First-principles data

a learned potential, on slabs that it relaxed and DFT didn't gives Mo5Sn (P4/nmm) an area-weighted surface energy of the Wulff shape (MLIP-relaxed slabs, no DFT relaxation) of 1.33 J/m2, an area fraction of the dominant facet family in the Wulff shape (MLIP-relaxed slabs, no DFT relaxation) of 67 %, a flatness of the equilibrium crystal shape from slabs relaxed with a machine-learning potential rather than DFT of 3.88, an equilibrium morphology elongation (slabs optimised with an ML potential, not with DFT) of 1 and a sphericity Ψ of the Wulff construction from slabs optimized with a machine-learned interatomic potential and not with DFT of 0.68. a learned potential, on slabs that it relaxed and DFT didn't gives Ag2PtO2 (P-3m1) (face: (0 0 1)) an area-weighted surface energy of the Wulff shape (MLIP-relaxed slabs, no DFT relaxation) of 0.43 J/m2, an area fraction of the dominant facet family in the Wulff shape (MLIP-relaxed slabs, no DFT relaxation) of 69 %, a flatness of the equilibrium crystal shape from slabs relaxed with a machine-learning potential rather than DFT of 1, an equilibrium morphology elongation (slabs optimised with an ML potential, not with DFT) of 1.41, a sphericity Ψ of the Wulff construction from slabs optimized with a machine-learned interatomic potential and not with DFT of 0.88 and a Wulff area fraction of {001} from slabs relaxed with a machine-learned potential and not with DFT of 15 %.